With GGA-PBEsol, we obtain for BaGaSiH (Cm) a bulk modulus of 53 GPa. Calculations on cubic ZnS (uniaxial strain ∥ [110]: +1%) with Stillinger-Weber (force field) yield an energy relative to the unstrained cell of 0.357 meV/atom and a uniaxial stress, positive in tension of 0.582 GPa.